Computed values

Crystal	Symmetry	System	Functional	Remark	Result
ZnO (zinc oxide)	-	Re on the Zn site (Re(Zn)), charge +2, spin 3/2, about Cs symmetry, nucleus: Zn with 4 O at 1.92 to 2.09 Å, 3.06 Å from the atom with the most spin, mean of 2 alike	HSE06	the isotropic part lacks core polarization	isotropic ⁶⁷Zn hyperfine coupling a 7.71 MHz; axial ⁶⁷Zn hyperfine coupling b (A∥ = a + 2b) 0.21 MHz
crystalline LaCl3	P63/m	etch reaction LaCl3(s) + N2H4(g) → LaCl3(N2H4)(g)	RPBE//r2SCAN+rVV10	only r2SCAN+rVV10 has a lab check's verdict	overall reaction energy per atom removed 0.59 eV
Cl on N's site beside a vacancy of N in free-standing monolayer h-BN	-	-	r2SCAN+rVV10	a lower bound, as the guest's own compounds aren't counted; not checked against measurements	formation energy when neutral (B-rich, with Cl from Cl2 gas) 5.13 eV; formation energy when neutral (N-rich, with Cl from Cl2 gas) 10.51 eV
polar orthorhombic (Pca21) ZrO2 with Ge on 6.25% of the cation sites and Ti on 6.25% of the cation sites	-	fully relaxed, one Zr28Ge2Ti2O64 SQS, lowest unconstrained polarization switching pathway found for 32 f.u.	HSE06 on r2SCAN+rVV10 geometries	the polar phase is strongly distorted	calculated band gap (at the transition state) 4.9 eV
monoclinic ZrO2	P21/c	N on the O site neighboring Ta on the Zr site (N(O)–Ta(Zr)), charge +1, spin 1/2, on the O site with 3 Zr at a mean 2.09 Å, about C1 symmetry, nucleus: O with 1 Ta at 1.93 Å and 2 Zr at 2.17 to 2.24 Å, 2.67 Å from the atom with the most spin	r2SCAN on HSE06 geometries	this charge is never the stable one	quadrupole coupling eQVzz/h of ¹⁷O -1.43 MHz; net spin on the atom (in its Voronoi cell) 0.063 electrons
OsAl	Pm-3m	I migration by the interstitial mechanism, at rest I takes a site of Al and pushes that atom out, under 1 bar each of HI and H2, as if the solution stayed dilute and no compound formed	r2SCAN+rVV10 + harmonic transition-state theory on rescaled r2SCAN geometries and vibrations	not checked against measurements; the lowest interstitial has a host atom off its site, which may take a high barrier to reach; the small cell strains the interstitial, raising its energy; the small cell strains the saddle, raising its energy; one saddle of the network is mostly a move of host atoms, with an assumed prefactor; reaching this path from the most stable site may cost more	log10 of the permeability in atoms/(m s) (100 °C) -139.5; log10 of the permeability in atoms/(m s) (400 °C) -70.0; log10 of the permeability in atoms/(m s) (800 °C) -37.7
Ge(110), with one H on each top Ge atom	-	etch step (*Ge)(*GeH)2GeF + HF(g) + H2O(g) → (*GeH)2GeF2 + *GeH + H2O(g) (HF breaking the Ge-Ge back bond, with H2O as the proton's relay), 1.36 nm² cell	RPBE//r2SCAN+rVV10	not checked against measurements	co-adsorption energy of both molecules before reaction (negative if bound) -0.47 eV; reaction energy (from the separated reactants to the separated products) 0.17 eV; reaction energy (from the separated reactants to the adsorbed products, before desorption) 0.60 eV; desorption energy of the gaseous product -0.42 eV
interstitial O near the interface of Al2SiO5 on GaN(0001)	-	0.4 Å into the amorphous Al2SiO5 from interface 2, the N face, (000-1), of GaN against Al2SiO5, bonded to 1 H + 1 N at charge 0, bonded to 2 Al at charge -2, Fermi level at the VBM of GaN, against O2 molecules	r2SCAN	one site in one model; the defect moves or rebonds away from this site; not checked against measurements	formation energy (charge 0) 0.17 eV
clean AlN(10-10)	-	neutral As atom on N's site, 1.23 nm² cell	RPBE//r2SCAN+rVV10	r2SCAN+rVV10 missed its lab check	segregation energy from the sixth atomic layer to the top atomic layer (negative if favourable) -4.07 eV; segregation energy from the sixth atomic layer to the second atomic layer (negative if favourable) -1.44 eV; segregation energy from the sixth atomic layer to the fourth atomic layer (negative if favourable) -0.12 eV
the reaction Ru(chd)(CO)3* → Ru(chd)(CO)2* + CO* on Ru(10-15) precovered with 5.9 CO per nm²	-	1.69 nm² cell, chd: 1,3-cyclohexadiene	RPBE//rev-vdW-DF2	the clean surface was searched harder than the layer; it binds differently on the clean surface	energy of the transition state less that on the clean surface, both relative to the gas 0.95 eV
beta-Ga2O3	C2/m	Li on Ga's site, charge 0, spin 1, on the Ga site with 4 O at a mean 1.84 Å, about C1 symmetry, nucleus: Ga with 4 O at 1.82 to 1.89 Å, 3.54 Å from the atom with the most spin	r2SCAN on HSE06 geometries	the isotropic part lacks core polarization; in a test radical the isotropic part was over 25% off the all-electron value	isotropic ⁶⁹Ga hyperfine coupling a -40.8 MHz; axial ⁶⁹Ga hyperfine coupling b (A∥ = a + 2b) 0.71 MHz
Ga–O bond cleavage in GaF2(H2O)-OGa(OH)2(H2O) (a cluster model of Ga2O3) by HCl in aqueous solution	-	1 M pre-complexed etchant, +3 explicit H2O, new metal-ligand bond forms first	PBE0-D3(BJ)/SMD//B3LYP-D4	this method missed its lab check; the change with temperature is unreliable; the metal has fewer neighbors than in many solids, so may react far more easily than its film; the metal may hold too few waters; ωB97M-V's barriers on metals are below measured ones; forms with a further bridge, which can be much lower, were left out	log10 of the Eyring rate per bond in s⁻¹ (80 °C, 1 mol/L of preassociated etchant) 8.3
clean Al(111)	-	ordered monolayer of the phosphonic acid C7H9O3P (R-PO(OH)2 → RPO3H* + ½ H2, R = benzyl), grafting density 3.63 molecules/nm², 1 per simulation cell	r2SCAN+rVV10 on rev-vdW-DF2 geometries	not checked against measurements; a thicker slab binds a little more weakly	reaction energy per molecule (from the uncoated surface and the gas, negative if favourable) -2.84 eV
ZnInGaO4 (zinc indium gallium oxide)	R3m	V_Zn, ordered approximant, net defect charge -2 e, 1×10²⁶ defects/m³, e-ph scattering omitted	r2SCAN + T-matrix and Boltzmann transport	this method missed its lab check on dopants that give free carriers; the defect's scattering is probably a little low; the real, disordered material conducts heat much less well; a lower structure may have been missed; this charge state may not be the stable one	lattice thermal conductivity at 300 K (along c) 13.9 W/(m K)
otherwise H-covered Si0.5Ge0.5(001)-2×1	-	band of the antisymmetric deformation of GeH3 bonded to Si (4 modes per cell) at the reacting site after the step Ge2H6(g) → GeH3* + GeH3* (at the two atoms of one dimer (bare Si and bare Si)), 2.5 nm² cell	PBEsol	not checked against measurements; the product may have lower forms; rough, from few k-points	infrared intensity (per cell, summed over both in-plane directions) 220 km/mol
scission of the Si-O bond of SiH(CH3)2-OSiH3 by water with the help of H3PO4 in aqueous medium, with SiH(CH3)2-OSiH3 a cluster model of a silylated oxide or low-k film	-	plus 3 explicit H2O, etchant conc. 1 M, proceeding associatively	r2SCAN-D4/SMD//B3LYP-D4	this method missed its lab check; in ωB97M-V/SMD it lies below a neighboring minimum, so is no barrier from that side	Gibbs energy of the second transition state relative to the separated reactants (Si-O breaks and H transfer, 25 °C) 90.0 kJ/mol